{"compound": "Al6As3PSb2", "space_group": "Cm", "method": "DFT (PBEsol)", "remark": "doubtful: it includes the strain energy of another functional's geometry", "ΔE_mix vs. R3m Al2PAs and R3m Al2SbAs [meV atom⁻¹]": -1.075}